When NaInS2 (sodium indium sulfide) (R-3m) is calculated with HSE06 hybrid DFT, the calculated Eg is 2.8 eV. In experiments on it, the band gap is 2.3 eV.

When Tb2Co2Al (Immm) is calculated with r2SCAN meta-GGA, the D_calc is 8.19 g cm⁻³, the energy above the convex hull of competing phases is 11 meV/atom and the total density of states (TDOS) at EF is 0.70 per eV per atom.

We ran r2SCAN meta-GGA on B2C2Sr (P4/mbm) and found that its formation energy per atom is -0.4 eV atom⁻¹.

When B(SCC(F)(F)F)3 (T = 350 °C) is calculated with B3LYP-D3(BJ) energies with OrbMol vibrations in transition-state theory, the log₁₀(selectivity for oxide) is -0.59.

When cubic Laves phase Al2Y is calculated with r2SCAN meta-GGA, the D_calc is 3.92 g cm⁻³, the energy above the convex hull of competing phases is -93 meV/atom, the atomization energy per atom is 4.36 eV atom⁻¹ and the total density of states (TDOS) at EF is 0.58 per eV per atom. As measured, it has a density of 3.933 g/cm³ (X-ray density).

When the (211) surface of B2 RuTa is calculated with GGA-PBE, the surface energy per unit area is 2.0 J/m2.

We ran r2SCAN meta-GGA on TiMoRu2As2 (titanium molybdenum ruthenium arsenide) (P21/m) and found that its volume is 15 Å³/atom.

We ran r2SCAN+rVV10 on Cd2O7P2 (C2/m) and found that its formation energy per atom is -2.2 eV atom⁻¹.

We ran the study of a defect (r2SCAN, against HSE06's band edges) on H_{i} in Ca3Mg2Bi2Te2 (calcium magnesium bismuth telluride) (R-3m) and found that its energy of formation of the defect with the Fermi energy at the gap centre, in the growth limit that favours it is 1.54 eV and its H⁺ interstitial formation energy at the valence band edge is 1.58 eV.

We ran HSE06 hybrid DFT on CuGaSiTe4 (I-4) and found that its calculated Eg is 1.6 eV.

When intermetallic LiPd2Bi (Fm-3m) is calculated with r2SCAN meta-GGA, the formation energy per atom is -0.4 eV atom⁻¹.

We ran r2SCAN meta-GGA on CuZnS2 (copper zinc sulfide) (P3m1) and found that its volume is 18 Å³/atom.

When the AlPO4 cancrinite framework at a temperature of 380 K and a pressure of 8 bar (5% Cl2/N2 feed, P_des = 0.02 bar) is calculated with VASP (PBE-D3), the working capacity is 0.616 mmol/g.

We ran r2SCAN meta-GGA on Ti2W4Al2C5 (titanium tungsten aluminum carbide) (R3m) and found that its D_calc is 10.41 g cm⁻³, its atomization energy per atom is 7.07 eV atom⁻¹ and its total density of states (TDOS) at EF is 0.16 per eV per atom.

When a cubic GaN crystal with 10^16 magnesium atoms per cubic centimeter, grown at 850 °C and anion share 0.9 in a hydrogen ambient of 10^−2 bar and subsequently heat-treated at 610 °C is calculated with VASP (PBEsol with hybrid band edges) (remark: hydrogen from H2 or its compound with the anion, whichever gives it the lower chemical potential), the acceptor level above the valence band maximum is 0.127 eV.

When Ca26HgS27 (calcium mercury sulfide) (Fm-3m) is calculated with r2SCAN meta-GGA, the volume is 23 Å³/atom.

We ran GGA-PBE on intermetallic CaCuBi (P63/mmc) and found that its net spin moment is 0.0 μ_B/atom.

We ran r2SCAN+rVV10 on β-HNiZr (Cmcm) and found that its formation energy per atom is -0.5 eV atom⁻¹.

When threefold vacancy beside two Sn in polar HfO2 at Δμ(O) = −2 eV is calculated with VASP (PBEsol, Makov-Payne), the first-electron thermal trap depth below the CBM is 2.64 eV, the first-electron optical trap depth is 3.83 eV and the Eb is 0.423 eV.

We ran GGA-PBEsol on 20 um 3C-AlGaN2 with 2E15/cm3 doping and found that its mixing energy relative to the binary end members is 16.0 meV/atom.

When the (112) surface of AcAlGe (I41md) is calculated with r2SCAN meta-GGA, the surface energy per unit area is 0.8 J/m2.

We ran r2SCAN meta-GGA on the (001) surface of CsBaRh4Ge4 (P4/mmm) (another cut) and found that its surface energy per unit area is 0.5 J/m2.

When H_{i} in CsKS3 (cesium potassium sulfide) (Cmc21) is calculated with the study of a defect (r2SCAN+rVV10, against HSE06's band edges), the energy of formation of the defect with the Fermi energy at the gap centre, in the growth limit that favours it is 1.07 eV.

We ran our DFT code (PBEsol) on Si: silicon with 2 O and 2 P added, and 2 Si removed, in charge state +1, structure 124e60 and found that its total energy change from the initial state is -2.01 eV.

We ran HSE06 hybrid DFT on Tl2CaO4 (thallium calcium oxide) (Cmcm) and found that its calculated Eg is 1.0 eV.

When the (201) surface of ZrNiSi (zirconium nickel silicide) (Pnma) (nonmagnetic calculation) is calculated with r2SCAN meta-GGA, the surface energy per unit area is 2.3 J/m2.

We ran r2SCAN+rVV10 on the (001) surface of PbYCuS3 (lead yttrium copper sulfide) (Pnma) (against: CdTe) and found that its semi-local DFT ionization potential (IP) is 4.20 eV and its electron affinity χ from a semilocal functional is 2.36 eV.

We ran GGA-PBEsol on −2.4%-strained GaN with In in channel plane 4, capped by 7 ML of AlN and then NbN (remark: planes in order from the GaN) and found that its ns is 18.3 10¹²/cm², its mean energy barrier height is 1.78 eV, its min. buckling of a nitride atomic layer is 0.60 Å, its depth of the electron gas is 7.94 Å and its subband level spacing ΔE_sub is 1.18 eV.

When FeCoNi2P2 (iron cobalt nickel phosphide) (P21/m) is calculated with r2SCAN meta-GGA, the maximum local magnetic moment is 1.57 Bohr magnetons, the Js is 0.22 T, the magnitude of the spin polarisation of the Fermi-level density of states is 65 % and the energy advantage of parallel spin alignment over the best alternative arrangement is 8 meV per magnetic atom.

We ran our DFT code (PBEsol) on Cu: the Cu(111) surface with 3 O and 3 H added, structure 906ac7 and found that its total energy change from the initial state is -0.42 eV.

We ran r2SCAN meta-GGA on CsPaO3 (cesium protactinium oxide) (Pm-3m) and found that its bulk modulus K is 142 GPa.

When Br2ClK3 (I4/mmm) is calculated with r2SCAN meta-GGA, the formation energy per atom is -2.1 eV atom⁻¹.